cluster of 4 Nb atoms on α-cristobalite SiO2(101) terminated by 2.4 OSi(CH3)3 and 2.4 OH groups per square nanometer, lowest heaped or upright form by r2SCAN+rVV10 (remark: may include a change of the surface itself; an atom lies within the surface) -> smallest Nb-Nb separation within the cluster 2.34 Å, closest contact with a surface H atom 2.15 Å, Q_Bader of the cluster 1.45 e, net Hirshfeld spin moment of the cluster 1.5 μ_B, energy to detach the cluster from the support with its shape held frozen (positive if bound) 2.60 eV
a 2-atom Nb cluster on bare TiN(111), ending in Ti, lowest flat-lying form by PBEsol (remark: includes a change of the slab's own moment; the program warned about an electronic state; the slab's magnetism may be an artefact) -> smallest Nb-Nb separation within the cluster 2.27 Å, closest contact with a surface Ti atom 2.53 Å, Q_Bader of the cluster -0.90 e, net Hirshfeld spin moment of the cluster 0.0 μ_B, energy to detach the cluster from the support with its shape held frozen (positive if bound) 8.71 eV
a 4-atom Nb cluster on bare AlN(10-10), lowest flat-lying form by r2SCAN+rVV10 (remark: the flat form isn't level) -> smallest Nb-Nb separation within the cluster 2.42 Å, closest contact with a surface N atom 2.06 Å, Q_Bader of the cluster 1.14 e, net Hirshfeld spin moment of the cluster 1.8 μ_B, energy to detach the cluster from the support with its shape held frozen (positive if bound) 11.84 eV